Mg2ScPd2 in C2/m / PET-MAD-S 1.6 (machine-learned potential) / shear modulus (VRH average): 20.20 GPa / E_Hill: 55.90 GPa / polycrystalline Poisson's ratio ν (Hill average): 0.384 / polycrystalline longitudinal elastic wave velocity v_l: 4.305 km s⁻¹ / polycrystalline transverse sound velocity: 1.871 km s⁻¹ / Debye temperature from elastic wave velocities: 241.7 K
HfNi2P2 in P-3m1 / PBEsol / shear modulus (VRH average): 70.58 GPa / E_Hill: 187.4 GPa / C11: 274.0 GPa / C12: 115.0 GPa / C13: 144.7 GPa / C33: 275.9 GPa